crystal & space group & functional & volume per atom [Å³ per atom] \\
\hline
BaSrYTaO$_6$ & I-4, tetragonal & PET-OMAD-S (machine-learned potential) & 14.4 \\
Ni$_2$Cu$_7$Sn$_3$ & Imm2, orthorhombic & GGA-PBEsol & 13.4 \\